Computed values

[DFT (r2SCAN)] Be2GeP4Sn (I-4, tetragonal): net moment = 0.00 μB/atom
[DFT (r2SCAN)] cubic perovskite BaMoO3 (Pm-3m): shear modulus = 96 GPa, Young's modulus = 245 GPa; vs lab value: shear modulus = 94 GPa (cubic perovskite)
[hybrid DFT (HSE06)] SnWO4 (Pnna): calculated least direct gap = 2.15 eV; vs lab value: SnWO4 (β (cubic), P213): band gap = 2.7 eV (direct, approximate)
[DFT (r2SCAN)] BiSi2Sr5 (I4/mcm, tetragonal): energy of formation = -0.71 eV/atom